- BaIrZn3 (Imma, no. 74): r²SCAN density of states at the Fermi level with spin-orbit coupling 0.37 per eV per atom
- CePt2Sn2 (P4/nmm): r²SCAN density of states at the Fermi level with spin-orbit coupling 0.57 per eV per atom
- Ca3Au7Si4 (C2/m, no. 12): r²SCAN density of states at the Fermi level with spin-orbit coupling 0.31 per eV per atom
- LaPd8Au4 (I4/mmm, no. 139): r²SCAN density of states at the Fermi level with spin-orbit coupling 0.58 per eV per atom
- BiIrS2 (R-3m, no. 166): r²SCAN density of states at the Fermi level with spin-orbit coupling 0.20 per eV per atom
- HfZr5C5 (C2/m, no. 12): r²SCAN density of states at the Fermi level with spin-orbit coupling 0.32 per eV per atom, cohesive energy per atom with spin-orbit coupling (SOC) 7.48 eV/atom
- Sc3HfIr4 (I4/mmm, no. 139): r²SCAN density of states at the Fermi level with spin-orbit coupling 0.54 per eV per atom, cohesive energy per atom with spin-orbit coupling (SOC) 6.53 eV/atom
- HfSnSe4 (C2/m, no. 12): r2SCAN+rVV10 density of states at the Fermi level with spin-orbit coupling 0.14 per eV per atom
- TiTaZn4 (F-43m, no. 216): r²SCAN density of states at the Fermi level with spin-orbit coupling 0.51 per eV per atom, cohesive energy per atom with spin-orbit coupling (SOC) 3.18 eV/atom
- Pd4Cu4Au (I4/mmm, no. 139): r²SCAN density of states at the Fermi level with spin-orbit coupling 0.49 per eV per atom
- SrCaZn2Sn2 (P-3m1, no. 164): r²SCAN density of states at the Fermi level with spin-orbit coupling 0.11 per eV per atom
- FeRhSbO6 (P-31c, no. 163): r2SCAN+U density of states at the Fermi level with spin-orbit coupling 0.25 per eV per atom